Computed values

crystal; space group; case; functional; remark; result
3R-tantalum disulphide; -; (0001) in-plane biaxial strain of +1%; MS-PBEl; -; "DOS within ~0.2 eV of EF 0.772 states/eV per atom; average vF 2.614 10⁵ m/s"
rhombohedral Y2Zr3Zn2; R3m, rhombohedral; -; r2SCAN+SOC; doubtful: the average over energy may be far from the value at the Fermi level itself, and can even change the other way; DOS within ~0.2 eV of EF 0.493 states/eV per atom
trigonal TaPt2S2Se4; P3m1, trigonal; -; r2SCAN; -; DOS within ~0.2 eV of EF 0.256 states/eV per atom
orthorhombic TaVPt6; Cmmm, orthorhombic; (001) in-plane biaxial strain of +2.4%; MS-PBEl; -; "DOS within ~0.2 eV of EF 0.597 states/eV per atom; near-EF spin polarization 23.69 %; largest on-site spin moment 1.389 μB; total energy per atom referenced to zero strain 27.45 meV per atom; average in-plane stress (σxx + σyy)/2 (tensile > 0) 11.94 GPa"